r²SCAN+rVV10 run on pristine NiSi(010) in the Pnma setting with b as the smallest lattice parameter, surface Si atom (bonded to 4 Ni, and to O of the adsorbate; level with the adsorbate-free surface's top heavy atom) beside reacted N2O (split into N2 (on Ni) and O (on Si)), coverage 0.89 × 10¹⁴ cm⁻² (remark: the thin slab distorts; the surface is metastable, as it has a lower form; other products may be lower) finished: shortest Si-Ni bond distance = 2.29 Å, maximum Si–Ni bond length = 2.53 Å, substrate–adsorbate bond distance d(Si–O) = 1.70 Å